Al24O48TiY7 (space group C2) was studied in r2SCAN, where its incompressibility equals 166 GPa.

Within r2SCAN, a (101)-oriented surface of BLiSe2 (space group I-42d) is found to have a surface energy per unit area of 0.40 J m⁻².

Within r2SCAN, NiP8W (space group P-31c) is found to have a crystal density of 5.53 g/cm³, an energy above the convex hull of competing phases of 15 meV atom⁻¹, an energy of cohesion of 4.24 eV atom⁻¹ and a Fermi-level density of states of 0.17 per eV per atom.

La2RhSi (space group Amm2) was studied in r2SCAN+rVV10, where its crystal density equals 6.87 g/cm³, its energy above the convex hull of competing phases equals 48 meV atom⁻¹, its energy of cohesion equals 5.56 eV atom⁻¹ and its Fermi-level density of states equals 1.01 per eV per atom.

Within r2SCAN+rVV10, Hg7Tl2 (space group P-31m) is found to have a net spin moment of 0.00 μ_B/atom.

As23Ir8S (space group Pm) was studied in r2SCAN, where its incompressibility equals 141 GPa.

Within r2SCAN+D4, PtSSe (space group P3m1) is found to have a volume of 20.1 Å^3/atom.

A (11-20)-oriented surface of Al3CuEr3Ga2 (space group P-62m) was studied in r2SCAN, where its surface energy per unit area equals 1.43 J m⁻².